Computed values

Formula & Space group & Case & Theory & Remark & Electron band mass [m_0] & experiment \\
\hline
Ga$_3$AlSbAs$_3$ & Pm, #6 & - & PBEsol & doubtful: the gap is so narrow that the bands may be inverted & 0.03 & - \\
MgZnO2 & P3m1 & -3% biaxial strain in the (10-10) plane & r2SCAN & - & 0.34 & - \\
Ge$_3$Si$_3$N$_8$ & Cc, #9 & (001) in-plane biaxial strain of +0.75% & r2SCAN & - & 0.36 & - \\
Ga2AlNAs2 & I-4m2 & - & r2SCAN & - & 0.08 & - \\
demicheleite-(Br) (BiSBr) & - & - & LDA & - & 0.37 & - \\
InAl2N3 & Cmc21 & +2% biaxial strain in the (001) plane, other dimensions held & GLLB-SC & - & 0.27 & - \\
HfZrS2Se2 & Cm & +2.25% uniaxial strain along [001], other dimensions held & PBE+D3(BJ) & - & 0.51 & - \\
BaSrZr$_2$O$_6$ & P4/mmm, #123 & at 6 GPa & LDA & - & 0.46 & - \\
Sr2HfMnO6 & I4/m & - & AM05 & doubtful & 0.88 & - \\
Na$_6$GeWO$_8$ & P2, #3 & lattice parameters set to Na$_6$SnWO$_8$ values & PBEsol & - & 0.84 & - \\
cobalt blue (CoAl$_2$O$_4$) & - & uniaxial strain ∥ [110]: -3.6%, transverse dimensions constant & LDA & doubtful & 2.13 & - \\
bayerite H$_3$AlO$_3$ & - & (100) in-plane biaxial strain of -1% & PBE+D3(BJ) & - & 0.43 & - \\
GeSSe & P3m1 & - & r²SCAN+rVV10 & - & 0.38 & - \\
beta-tridymite SiO$_2$ & P6$_3$/mmc, #194 & - & LDA & - & 0.61 & SiO2 (amorphous): electron mass 0.5 m_e (film, tunnelling effective mass, thermally grown thin oxide, Fowler-Nordheim tunnelling) \\
Sn2CdZnO4 & Cm & - & PBEsol & - & 0.30 & - \\
cubic BaTiO3 & Pm-3m & -0.5% uniaxial strain along [110] & PW91+U & - & 0.66 & unstrained BaTiO3 (phase not stated): electron mass 10 m_e (smallest effective mass, slightly oxygen-deficient) \\
HfPtS$_4$ & P2/m, #10 & (100) in-plane biaxial strain of +1.5% & MS2 & - & 0.46 & - \\
Cd$_2$Ta$_2$O$_7$ & Fd$\bar{3}$m, #227 & (110) in-plane biaxial strain of +3% & PBEsol & - & 0.30 & - \\
InScAl$_2$N$_4$ & P3m1, #156 & (10$\bar{1}$0) in-plane biaxial strain of -1% & r2SCAN & - & 0.30 & - \\
MgCd$_2$Se$_3$ & P2$_1$, #4 & - & vdW-DF & - & 0.13 & - \\
Zn$_3$GaAlO$_6$ & R3m, #160 & - & r2SCAN & - & 0.26 & - \\
GaAl5P3As3 & P3m1 & +2% biaxial strain in the (0001) plane & PBEsol & - & 0.15 & - \\
SnGeSi$_2$O$_8$ & Cmm2, #35 & (001) in-plane biaxial strain of -3% & PBEsol & - & 0.33 & - \\
Ta$_2$O$_5$ & Cmmm, #65 & (001) in-plane biaxial strain of -0.5% & rev-vdW-DF2 & doubtful & 0.40 & - \\
Pb$_2$ZrSnSe$_6$ & Cm, #8 & shear strain of +2.25% between the [100] and [010] directions & LAK & - & 0.67 & - \\
NaAuRe$_2$O$_8$ & I$\bar{4}$, #82 & at 4.5 GPa & BLYP & - & 0.79 & - \\
BaPbAsI & Pmm2, #25 & - & TPSS & doubtful: the gap is so narrow that the bands may be inverted & 0.64 & - \\
Cd$_3$AlGaSnO$_8$ & Cm, #8 & (010) in-plane biaxial strain of -2% & SCAN & - & 0.22 & - \\
Ba$_2$ZrTiO$_6$ & Pmm2, #25 & at 4 GPa & PBEsol & - & 1.25 & - \\
Cd2Hg2S3Se & P3m1 & - & TASK & - & 0.12 & - \\
K$_2$TlScBr$_6$ & Fm$\bar{3}$m, #225 & at 4 GPa & PBE & - & 0.96 & - \\
La2CoFeO6 & Fm-3m & - & PBE & doubtful & 0.58 & - \\